According to r2SCAN+rVV10 shifted to the HSE06 gap, BaGa2Te2Se2 (space group Cccm) has a computed absorption onset energy minus bandgap of 0.90 eV, a direct absorption edge (α = 10 μm⁻¹) of 2.82 eV, a linear absorption coefficient (direct transitions, 589 nm) of 0.014 per μm and an ideal solar cell efficiency for a 0.5 μm thick absorber with direct absorption only of 5.9 %.
According to DFT (r2SCAN), Au5Zn2 (space group C2/c) has a computed VBM–CBM gap of 0.00 eV.